{"compound": "Zr2TiS6", "space_group": "C2/m", "method": "r²SCAN+rVV10", "calculated direct band gap [eV]": 0.757}
{"compound": "cobalt monosilicide", "space_group": "Pnma", "system": "+1.2% isotropic strain within the (001) plane", "method": "SG4", "density of states within about 0.2 eV of the Fermi energy [states/eV per atom]": 0.666, "ΔE vs. the undeformed cell [meV/atom]": 3.550, "average in-plane normal stress (+ tensile, − compressive) [GPa]": 4.117}
{"compound": "Ta-Nb-Ir-Al compound TaNbIr₄Al₆", "space_group": "I4/mmm", "method": "DFT-r2SCAN", "average volume per atom [Å^3/atom]": 14}
{"compound": "Zr-Mo compound Zr₅Mo", "space_group": "C2/m", "method": "DFT (LDA)", "density of states within about 0.2 eV of the Fermi energy [states/eV per atom]": 1.347}